crystal  symmetry  functional  result
Zr2N2Se  No. 194  a thermal average over PBEsol's bands (fitted to HSE06's, with spin-orbit coupling)  hole conductivity effective mass (HSE06 bands) 0.559 m0
thulium iron germanide Tm3Fe2Ge3  No. 63  PBEsol  cell volume per atom 17.8 Å^3/atom